Calculated properties

We ran PBEsol on Zn₃Mg₂O₅ (space group R3m) (-3% uniaxial strain parallel to [0001]) and found that its mean electron mass is 0.21 electron masses.
When Li2TaNbO6 (space group R3) (+1.2% shear strain between [0001] and [1-100]) is calculated with PBE (remark: doubtful), the mean electron mass is 3.06 electron masses.
We ran PBEsol on Sr₂CsAsCl₂ (space group P6̄m2) and found that its mean electron mass is 0.26 electron masses.
We ran GLLB-SC on SnSi₄C₅ (space group P3m1) and found that its mean electron mass is 0.36 electron masses.
We ran MS2 on GeSi₅C₅Sn (space group R3) and found that its mean electron mass is 0.36 electron masses.
We ran PBE on Pb₄SSeTe₂ (space group C2/m) (remark: doubtful) and found that its mean electron mass is 0.14 electron masses.
We ran PBE+D3(BJ) on SnGe₃Si₂N₈ (space group Pm) ((001) in-plane biaxial strain of +1%) and found that its mean electron mass is 0.30 electron masses.
We ran PBEsol on GeHfO₃ (space group I4/m) (external pressure of 0.5 GPa) and found that its mean electron mass is 0.46 electron masses.
We ran LDA (VWN) on AuBr (space group P42/ncm) and found that its mean electron mass is 0.70 electron masses.
When KF (space group Fm3̄m) is calculated with PBEsol, the mean electron mass is 0.54 electron masses.
When CdZnSe2 (space group P3m1) (+1.5% shear strain between [1-100] and [0001]) is calculated with PBEsol (remark: doubtful: the differences between the cells may be largely numerical noise or rounding), the mean electron mass is 0.07 electron masses.
As measured, unstrained SiC (15R, R3m) has an electron mass of 1 m_e. We ran GFN1-xTB (tight binding) on 15R-SiC (space group R3m) (+2.25% shear strain between [0001] and [11-20]) (remark: doubtful) and found that its mean electron mass is 0.54 electron masses.
When SnCdSiGeO₇ (space group P1) (under uniaxial strain of +2.4% in the [010] direction, other dimensions fixed) is calculated with PBEsol, the mean electron mass is 0.29 electron masses.
We ran PBE on Ga₂InScO₆ (space group R3) and found that its mean electron mass is 0.29 electron masses.
Measurements on unstrained TiBaO3 (P4mm) find an electron mass of 6.5 m_e. When tetragonal TiBaO₃ (lattice parameters set to PbTiO₃ values) is calculated with rev-vdW-DF2, the mean electron mass is 0.61 electron masses.
We ran GFN1-xTB (tight binding) on SiGe (space group Imm2) (+1.6% uniaxial strain along [100], other dimensions held) (remark: doubtful: the gap is so narrow that the bands may be inverted) and found that its mean electron mass is 0.34 electron masses.
When Sn₂Ge₂SeTe₃ (space group Cm) (-3% uniaxial strain parallel to [001]) is calculated with TPSS (remark: doubtful: the gap is so narrow that the bands may be inverted), the mean electron mass is 0.15 electron masses.
When Al5As4Sb (space group R3m) is calculated with PBEsol, the mean electron mass is 0.10 electron masses.
Measurements on SiO2 (amorphous) find an electron mass of 0.5 m_e (film, tunnelling effective mass, thermally grown thin oxide, Fowler-Nordheim tunnelling). We ran PBE on beta-tridymite SiO₂ (space group P6₃/mmc) and found that its mean electron mass is 0.59 electron masses.
When ferroelectric NbLiO₃ (space group R3c) is calculated with RPBE, the mean electron mass is 1.22 electron masses.
When TaBiPb₂O₆ (space group Pmm2) is calculated with PBE, the mean electron mass is 0.55 electron masses.
When TiZrBa₂O₆ (space group Fm3̄m) (external pressure of 7.5 GPa) is calculated with r2SCAN, the mean electron mass is 0.63 electron masses.
When SnCdGe₂O₇ (space group C2) (-2% uniaxial strain parallel to [100]) is calculated with PBEsol, the mean electron mass is 0.24 electron masses.
We ran MS2 on BaCaTi2O6 (space group I-42m) (on the lattice of SrCaTi2O6) and found that its mean electron mass is 1.29 electron masses.
When Ga₃InTe₂Se₂ (space group P3m1) is calculated with PBE+D3(BJ) (remark: doubtful: the gap is so narrow that the bands may be inverted), the mean electron mass is 0.07 electron masses.
We ran PBE+U on Co₇AgO₈ (space group R3̄m) and found that its mean electron mass is 0.76 electron masses.
When ZrHfSi₂O₈ (space group I4̄m2) is calculated with PBE (remark: doubtful), the mean electron mass is 2.13 electron masses.
We ran PBE on a nanosheet of PbCl₂ and found that its mean electron mass is 0.42 electron masses.
When RbKCa2F6 (space group Fm-3m) (+2% uniaxial strain along [001]) is calculated with PBE, the mean electron mass is 0.54 electron masses.
We ran mBJ on Al₃GaSc₄N₈ (space group Pm) (+2% uniaxial strain parallel to [100]) (remark: doubtful) and found that its mean electron mass is 0.42 electron masses.
We ran LDA on BiOBr (space group P4/nmm) (lattice parameters set to BiOCl values) and found that its mean electron mass is 0.56 electron masses.
When Al₄PAs₃ (space group Amm2) (lattice parameters set to Ga₄PAs₃ values) is calculated with PBE, the mean electron mass is 0.31 electron masses.